Compound; System; Method; Remark; Solute segregation energy, referenced to a substitutional site in bulk W (negative values favour segregation) [eV]
Cl at the Σ17 (530)[001] symmetric tilt grain boundary in bcc W; substituting for W 1.8 Å from the boundary plane, one solute atom per 0.88 nm²; r2SCAN; "this method missed its lab check; the solute relaxes over 1 Å off that site"; -2.36